{"compound": "barium ruthenium rhodium silicide Ba2RuRhSi2", "space_group": "P-4m2, no. 115", "method": "PET-MAD-S 1.6 (machine-learned potential)", "volume [Å³/atom]": 25.7}
{"compound": "barium cobalt silver carbide Ba2CoAgC", "space_group": "P4/mmm, no. 123", "system": "at 6 GPa", "method": "BLYP", "volume [Å³/atom]": 24.0}
{"compound": "Fr2MoOI5", "space_group": "I4mm", "system": "-3% uniaxial strain along [110]", "method": "r²SCANh", "remark": "not the ground state", "volume [Å³/atom]": 43.8}
{"compound": "Cd2BeSTe2", "space_group": "Cm, no. 8", "method": "PBEsol", "volume [Å³/atom]": 26.4}